Task: estimate the GGA-PBEsol result for tetragonal Li2CaSiO4 in I-42m, tetragonal (at 5 gigapascals).
Answer: mean electron effective mass 0.51 m_e

Task: estimate the DFT-LDA result for tetragonal YIn4N5 in I4/m, tetragonal.
Answer: mean electron effective mass 0.10 m_e

Task: estimate the DFT-LDA result for a 2D form of GeBi2STe3.
Answer: mean electron effective mass 0.09 m_e

Task: estimate the rVV10 result for spinel MgSc2Se4 in Fd-3m, cubic.
Answer: mean electron effective mass 0.43 m_e

Task: estimate the GFN1-xTB (tight binding) result for monoclinic ordered Ge0.5Si2.5N4 in Pm, monoclinic.
Answer: mean electron effective mass 0.88 m_e

Task: estimate the r²SCAN result for tetragonal TiSiO4 in I41md, tetragonal (using the GeSiO4 cell parameters).
Answer: mean electron effective mass 2.07 m_e

Q: What does DFT-LDA give for rhombohedral Na3SbSeS3 in R3m, rhombohedral ((0001) plane strained biaxially by -2.25%, remaining dimensions unchanged)?
A: The mean electron effective mass is 0.72 m_e.

Task: estimate the PBE+D3(BJ) result for monoclinic RbK5Br6 in C2/m, monoclinic.
Answer: mean electron effective mass 0.37 m_e

Task: estimate the LAK result for YAlN2 in P4/mmm.
Answer: mean electron effective mass 0.13 m_e

Q: What does r2SCAN+D3(BJ) give for rhombohedral MgZnSn2O6 in R3, rhombohedral ((0001) biaxial strain, ε = -1.5%)?
A: The mean electron effective mass is 0.27 m_e.

Q: What does GGA-PBE give for monoclinic GaAl5PSb4As in Pm, monoclinic ((100) biaxial strain, ε = -0.75%)?
A: The mean electron effective mass is 0.13 m_e.

Task: estimate the r2SCAN+rVV10 result for tetragonal AgO4I in I-42m, tetragonal.
Answer: mean electron effective mass 0.37 m_e

Q: What does mBJ give for HfTiO4 in P-4m2 (on the lattice of HfZrO4) (remark: doubtful)?
A: The mean electron effective mass is 1.71 m_e.

Q: What does PBE+D3 give for Cu2AlGaS4 in I-4 (-2% biaxial strain in the (001) plane)?
A: The mean electron effective mass is 0.18 m_e.

When TiO2 (anatase, I41/amd) is measured, the electron mass is 1 m_e (smallest effective mass, slightly oxygen-deficient).
Task: estimate the DFT-LDA result for rutile TiO2 in P42/mnm (remark: doubtful).
Answer: mean electron effective mass 0.79 m_e

Task: estimate the GGA-PBE result for monoclinic Na2CoSnO4 in C2/m, monoclinic ((001) biaxial strain, ε = +1%).
Answer: mean electron effective mass 0.76 m_e

Task: estimate the DFT-LDA result for orthorhombic ScPb2TaO6 in Pmm2, orthorhombic.
Answer: mean electron effective mass 0.32 m_e

Task: estimate the GGA-PBEsol result for orthorhombic ordered Ge0.5Si0.5O2 in Pmn21, orthorhombic.
Answer: mean electron effective mass 0.37 m_e

Q: What does GGA-PBEsol give for trigonal GaBN2 in P3m1, trigonal?
A: The mean electron effective mass is 0.51 m_e.

Task: estimate the GLLB-SC result for GaAlO3 in R3c (+1.6% biaxial strain in the (0001) plane).
Answer: mean electron effective mass 0.36 m_e

Task: estimate the PBE+D4 result for tetragonal CaZn3O4 in I-42m, tetragonal.
Answer: mean electron effective mass 0.26 m_e

Task: estimate the WC result for Ag2CO3 in P21/m (-0.8% uniaxial strain along [010]).
Answer: mean electron effective mass 0.79 m_e

Task: estimate the GGA-PBEsol result for ScGaO3 in C2/c.
Answer: mean electron effective mass 0.45 m_e

Q: What does LAK give for tetragonal SrCaTi2O6 in P4/mmm, tetragonal?
A: The mean electron effective mass is 0.63 m_e.